Computed values

At the HSE06 level, a (10-10)-oriented surface of NiAs-type magnesium selenide (P6$_{3}$/mmc, hexagonal) (10.0 Å film) shows an IP of 6.64 eV.
According to r2SCAN, the (11-20) surface of CsLaTe2 (R3m) (7.0 Å film) has an IP of 4.10 eV.
According to PBEsol, Y4P3Bi (Pm-3m) has a cell volume per atom of 24.1 A^3/atom.
According to PBEsol, rhombohedral Sn$_{2}$Pd$_{3}$Sc$_{2}$ (R3m, rhombohedral) (remark: without LO-TO splitting) has a top zone-centre optical mode of 230 1/cm.
At the PET-OMAD-S (machine-learned potential) level, a (100)-oriented surface of monoclinic PtRu$_{6}$ (C2/m, monoclinic) (8.8 Å film) shows a γ$_{surf}$ of 2.80 J m⁻².
At the PBEsol level, a (101)-oriented surface of tetragonal Au$_{3}$Ni$_{4}$ (I4/mmm, tetragonal) (8.2 Å film) shows a γ$_{surf}$ of 1.75 J m⁻².
At the r2SCAN level, orthorhombic Ag$_{2}$CaGeS$_{4}$ (I222, orthorhombic) shows a ΔE$_{f}$ of -0.84 eV per atom.
At the HSE06 level, MgHfPt2Sb2 (I-42d) shows a calculated band gap of 0.17 eV.
According to LDA, a (10-10)-oriented surface of hexagonal SnTi$_{6}$Sb$_{2}$ (P-62m, hexagonal) (12.4 Å film) has an electronic density of states near the Fermi level (within about 0.2 eV) of 1.270 states/eV per atom.
At the r2SCAN level, a neutral missing Ba atom (v$_{\mathrm{Ba}}$) (site 2 of 3) in tetragonal Ti$_{4}$LaBa$_{3}$O$_{12}$ (P4/mmm, tetragonal) (40-atom cell, from the pure elements) (remark: doubtful: it includes the strain energy of another functional's geometry) shows a formation energy E$_{f}$ of 4.24 eV.
According to LDA, a thin film exposing the (001) face of Ni$_{2}$Co$_{6}$Fe (about 10 Å thick (on the ordered crystal's own axes), with Pd for the outermost Co) has an electronic density of states near the Fermi level (within about 0.2 eV) of 1.223 states/eV per atom, a degree of spin polarisation around E$_{F}$ of -66.49 % and a maximum spin magnetic moment on a single atom of 2.723 Bohr magnetons.
At the GAM level, a (11-20)-oriented surface of hexagonal SnTiScN (P6$_{3}$mc, hexagonal) (7.9 Å film) shows an electron work function of 3.34 eV.
At the HSE06 level, a (11-20)-oriented surface of hexagonal Sc$_{2}$SbSe (P-6m2, hexagonal) (5.9 Å film) shows a calculated band gap of 0.00 eV.
At the LAK level, monoclinic Al$_{4}$GaAs$_{4}$Sb (Cm, monoclinic) shows a hole eff. mass (directional harmonic avg.) of 0.282 m0.
At the r2SCAN+SOC level, a neutral missing Pd atom (v$_{\mathrm{Pd}}$) (site 1 of 5) in tetragonal SnPd$_{14}$Zr (P4/mmm, tetragonal) (32-atom cell, from the pure elements) (remark: doubtful: it includes the strain energy of another functional's geometry) shows a formation energy E$_{f}$ of 1.58 eV.
According to HSE06, a neutral missing Al atom (v$_{\mathrm{Al}}$) (next to 6 Al, 3 Cu, 2 Ni and 3 Pt) in trigonal Al$_{3}$CuNiPt (P3m1, trigonal) (36-atom cell) has an electronic density of states near the Fermi level (within about 0.4 eV) of 0.192 states/eV per atom.
At the r2SCAN level, the neutral O interstitial (O$_{\mathrm{i}}$) in hexagonal NbTa$_{2}$N$_{3}$ (P6$_{3}$/mmc, hexagonal) (48-atom cell) shows a largest displacement magnitude among host-lattice atoms of 0.735 Å.
At the OFR2 level, orthorhombic BiAg$_{3}$Se$_{4}$ (Pmn2$_{1}$, orthorhombic) shows an electronic density of states near the Fermi level (within about 0.4 eV) of 0.578 states/eV per atom.
At the HSE12 level, a neutral W vacancy in WRh6Sn (P4/mmm) (32-atom cell) shows an electronic density of states near the Fermi level (within about 0.4 eV) of 0.467 states/eV per atom.
According to r2SCAN, La-site In (In$_{\mathrm{La}}$) (site 1 of 4) in H-type lanthanum disilicate (1 in 8) has a substitutional energy of 6.70 eV.
According to PBEsol, W-site Cd (Cd$_{\mathrm{W}}$) in orthorhombic tungsten diphosphide (Cmc2$_{1}$, orthorhombic) (1 in 12) has a unit cell dimension a of 3.174 Å, a b-axis length of 11.21 Å, a lattice constant c of 4.980 Å, an average distance from the dopant site to its 7 nearest neighbors of 2.637 Å and a ΔV/V (per-atom volumes) of 1.964 %.
At the r2SCAN level, orthorhombic ZnMg$_{2}$Si (Amm2, orthorhombic) shows an electronic density of states near the Fermi level (within about 0.2 eV) of 0.259 states/eV per atom and an average v$_{F}$ of 9.159 10⁵ m/s.
According to mBEEF, a neutral missing In atom (v$_{\mathrm{In}}$) (site 2 of 6) in triclinic In$_{6}$NP$_{2}$As$_{3}$ (P1, triclinic) (24-atom cell, from the pure elements) (remark: doubtful: it includes the strain energy of another functional's geometry) has a formation energy E$_{f}$ of 4.05 eV.
According to AM05, S-site P (P$_{\mathrm{S}}$) (site 3 of 3) in monoclinic Cd$_{6}$S$_{5}$Se (P2/m, monoclinic) (1 in 10) (remark: doubtful: it includes the strain energy of another functional's geometry) has a substitutional energy of 1.83 eV.
According to SCAN, Si-site Ni (Ni$_{\mathrm{Si}}$) in CdI2-type silicon disulfide (1 in 9) (remark: doubtful: it includes the strain energy of another functional's geometry) has a substitutional energy of 0.59 eV.
At the PBEsol level, a (010)-oriented surface of orthorhombic CuSr$_{2}$ (Pnma, orthorhombic) (6.4 Å film) shows an electron work function of 2.75 eV.
At the PBE0@PBE level, a (100)-oriented surface of monoclinic K$_{2}$HOBr (P2$_{1}$/m, monoclinic) (19.0 Å film) shows an electron affinity (EA) of 0.53 eV.
According to HSE06+D3(BJ), a 2D sheet of monoclinic Mo$_{4}$WS$_{10}$ (Cm, monoclinic) (1 layer) has a calculated band gap of 2.17 eV. When Mo0.8W0.2S2 (alloy, P63/mmc) is measured, the optical gap is 1.82 eV (monolayer, PL emission energy, photoluminescence).
At the vdW-DF-C09 level, Bi substituting for Ta (6-fold site) in TaN (P-62m) (1 in 18) (remark: doubtful: it includes the strain energy of another functional's geometry) shows a substitutional energy of 7.85 eV.
According to r2SCAN, hexagonal InSc$_{2}$Se (P6$_{3}$/mmc, hexagonal) has a cell volume per atom of 22.5 A^3/atom.
At the r2SCAN+rVV10 level, neutral Te on the In site (Te$_{\mathrm{In}}$) in orthorhombic InNi$_{2}$Te (Pbcm, orthorhombic) (32-atom cell) shows an electronic density of states near the Fermi level (within about 0.4 eV) of 0.538 states/eV per atom.
According to LDA, the (11-20) surface of 4H-Ag (P63/mmc) (5.7 Å film) has a calculated band gap of 0.00 eV. As measured, bulk Ag (phase not stated) has a band gap of 0 eV (a metal, no gap).